DFT results

* Mn2Pt5Zn [No. 55]: DFT-r2SCAN volume per atom 14.7 Å³/atom
* Bi3Se4 [No. 166], germanium incorporated on the bismuth sublattice (Ge_Bi) (site 2 of 2), substituted fraction x = 1/12: r2SCAN+D3(BJ) (remark: doubtful) energy of substitution -0.01 eV